DFT results

DFT-r2SCAN run on CoNi2Sn4 (R-3m) finished: magnitude of CQ(Ni) = 4.73 MHz, highest Ni NQR frequency = 2.46 MHz